We ran one-shot HSE06 on r2SCAN+rVV10 orbitals and geometries on a freestanding (101)-oriented tetragonal Hf$_{0.5}$Zr$_{0.5}$O$_2$ (P42/nmc) thin film with a thickness of 6 cation layers (indexed on a 3.6 × 3.6 × 5.2 Å cell, Hf and Zr in alternate planes, with 2 H2O taken up on each face, doped with 2 N for O and 1 O vacancy per 45 Å² cell, dopants in the outermost cation layer at the face with the higher vacuum level before doping) (remark: the same calculation in r2SCAN+rVV10 missed its lab check) and found that its E$_{seg}$ relative to the film center (negative favors segregation) is -1.308 eV per N.
When gaseous SnCl3(OEt) (name: trichloro(ethoxo)tin) is calculated with binary-encounter-Bethe (BEB) theory on G0W0 levels//ωB97X-D3(BJ) (remark: not checked against measurements), the electron energy at the ionization cross section maximum is 72 eV.